Calculated properties

Task: estimate the SOGGA11 result for zirconium tantalum silicide (ZrTa3Si2) in Fmm2.
Answer: N(E) within ~0.2 eV of E_F 0.598 states/eV per atom

Task: estimate the GFN1-xTB (tight binding) result for ordered Sn0.5Si2.5C in Pmm2 (+1.8% shear strain between [010] and [100]) (remark: doubtful: it relaxed to a cell whose proportions differ from the given one's by over 8%).
Answer: N(E) within ~0.2 eV of E_F 0.400 states/eV per atom, strain energy E_s 1.621 meV/atom and shear stress τ 1.947 GPa

Q: What does r²SCAN give for titanium zirconium carbide (Ti4ZrC4) in I4/m?
A: The N(E) within ~0.2 eV of E_F is 0.278 states/eV per atom.

Q: What does r²SCAN give for MoRhNiAg in P4mm?
A: The N(E) within ~0.2 eV of E_F is 1.181 states/eV per atom and the average Fermi velocity is 2.822 10⁵ m/s.

Task: estimate the PBEsol result for Hf3OSi in Cmcm (+6.75% shear strain between [100] and [010]).
Answer: N(E) within ~0.2 eV of E_F 0.318 states/eV per atom, strain energy E_s 28.94 meV/atom and shear stress τ 8.892 GPa

Task: estimate the mTASK result for ordered HgS0.25Se0.5Te0.25 in P4mm.
Answer: N(E) within ~0.2 eV of E_F 0.466 states/eV per atom

Q: What does PBEsol give for niobium bismuth nitride (Nb2BiN6) in C2/m?
A: The N(E) within ~0.2 eV of E_F is 0.895 states/eV per atom.

Task: estimate the BLYP result for PtCuAl6 in P4/mmm.
Answer: N(E) within ~0.2 eV of E_F 0.352 states/eV per atom

Task: estimate the rMS-RPBEl result for silver aluminum tin antimonide (Ag4AlSnSb2) in P-4m2.
Answer: N(E) within ~0.2 eV of E_F 0.339 states/eV per atom

Task: estimate the r²SCAN result for the V-Rh compound VRh8 in I4/mmm (at 6 GPa).
Answer: N(E) within ~0.2 eV of E_F 0.987 states/eV per atom

Q: What does LDA give for anti-CdI2-type OTi2 in P-3m1?
A: The N(E) within ~0.2 eV of E_F is 0.359 states/eV per atom and the average Fermi velocity is 3.829 10⁵ m/s.

Q: What does r²SCAN give for Ge6PbSi in I-4 (-1.5% biaxial strain in the (110) plane)?
A: The N(E) within ~0.2 eV of E_F is 0.010 states/eV per atom, the strain energy E_s is 5.611 meV/atom and the average in-plane normal stress (+ tensile, − compressive) is -2.336 GPa.